Zn at the symmetric Σ9 (221)[1-10] tilt GB in Rh (fcc) (substituting for Rh, 2.31 solute atoms per nm²) was studied in LAK + Landauer transport (remark: the same calculation in r2SCAN missed its lab check on pure metals' clean boundaries; may not be converged), where its ΔγGB (specific resistance change from the clean GB) equals 0.082 fΩ m², its RA product equals 0.479 fΩ m², its mean electron reflection probability equals 52.2 % and its Landauer conductance divided by cross-sectional area equals 1.089 ×10¹⁵ S/m².